Computed values

Formula & Symmetry & System & Theory & Remark & Result & experimental value \\
\hline
WCo5 & #189 & on the lattice of CuCo5 & HISS & doubtful: the cell isn't fully relaxed & calculated band gap 0.00 eV & - \\
Y2FeZnC & P4/mmm & +2.4% uniaxial strain along [110] & r2SCAN & - & volume 18.0 Å³ per atom & - \\
SbTeCl & #12 & - & r2SCAN+D3(BJ) & - & mean distance from the Te site to its 3 nearest neighbours 2.916 Å & - \\
CdHgTe2 & R3m & - & HSE06 & - & calculated smallest direct gap 0.523 eV & - \\
Au4PdIn & C2/m & - & PET-OMat-S (machine-learned potential) & - & shear modulus (Hill average) 17.73 GPa; Young's modulus (Hill average) 50.76 GPa; Poisson's ratio (Hill average) 0.431; longitudinal speed of sound in a polycrystal 3.085 km/s; transverse speed of sound in a polycrystal 1.071 km/s; elastic Debye temperature 138.1 K & - \\
Ca3Fe2CuO6 & C2/m & - & r2SCAN & - & net magnetic moment 0.58 μB per atom & - \\
LaYCu2Ga6 & #38 & - & PBEsol & - & density of states within about 0.2 eV of the Fermi level 0.279 states/eV per atom; shear modulus (Hill average) 48.59 GPa; Young's modulus (Hill average) 123.9 GPa; Poisson's ratio (Hill average) 0.275; longitudinal speed of sound in a polycrystal 4.678 km/s; transverse speed of sound in a polycrystal 2.605 km/s & - \\
ordered CdS0.6Te0.4 & #119 & -0.75% uniaxial strain along [001] & HSE06 & - & calculated band gap 1.35 eV & CdS0.6Te0.4 (alloy): optical gap 1.54 eV (film, direct allowed transition, Tauc plot) \\
Cu2CdSiSe4 & #121 & - & r2SCAN+D3(BJ)-ATM & - & calculated smallest direct gap 0.799 eV & - \\
Hf2Rh & #164 & - & SevenNet-l3i5 (machine-learned potential) & - & shear modulus (Hill average) 12.42 GPa; Young's modulus (Hill average) 35.84 GPa; elastic constant C11 136.0 GPa; elastic constant C12 118.8 GPa; elastic constant C13 83.89 GPa; elastic constant C33 121.3 GPa & - \\
Ca2Se3 & #109 & - & LDA & - & volume 22.7 Å³ per atom & - \\
ScGa2AlSb4 & #12 & - & r2SCAN & - & mean distance from the Sc site to its 8 nearest neighbours 3.012 Å & - \\
ScGaAl2N4 & P-42m & - & WC & - & mean electron effective mass 0.31 electron masses & - \\
Dy2CuAu & #225 & - & PBEsol & - & net magnetic moment 2.35 μB per atom & - \\
CaRh2O6 & #162 & - & LDA & doubtful & volume 11.8 Å³ per atom & - \\
BaLaPd2 & #123 & - & WC & without LO-TO splitting & highest zone-center phonon frequency 136 cm⁻¹ & - \\